First-principles data

1. Sc2Pt5Zn, (100) thin film, ~8 Å thick, indexed on the ordered crystal's axes: HSE density of states within about 0.2 eV of the Fermi level 0.271 states/eV per atom